Computed values

- Hf2Si3C3Sn2 in R3m, no. 160: PBEsol density of states within about 0.2 eV of the Fermi energy 0.320 states/eV per atom
- Ti3PtSi4 in Pm, no. 6: LDA density of states within about 0.2 eV of the Fermi energy 0.642 states/eV per atom